DFT results

- L12 Pt3Sn, uniaxially strained by -2% along [111]: HSE calculated E_gap 0.00 eV
- Co2Ge3Si [Aem2]: GGA-PBEsol formation enthalpy -0.30 eV per atom
- SnGe5C2 [Pmm2]: HSE (remark: doubtful: it includes the strain energy of another functional's geometry) formation enthalpy 0.46 eV per atom
- Zr3Pt4As4 [I-42m], lattice fixed to that of Zr3Pt4Sb4: TASK electron effective mass 0.14 m₀
- Ti2TaV3C4 [P-3m1], at 4 GPa: mBEEF net spin moment 0.25 μ_B/atom
- CsVCl6 [C2/m]: GGA-PBEsol calculated E_gap 0.75 eV
- LuZrSbO6 [P312]: SevenNet-l3i5 (machine-learned potential) lowest zone-centre optic mode frequency (negative when imaginary) 79.40 cm^-1
- InAl3NSb3 [Pmm2]: SOGGA11 (remark: without LO-TO splitting) highest phonon wavenumber at q = 0 (without LO–TO splitting) 397 cm^-1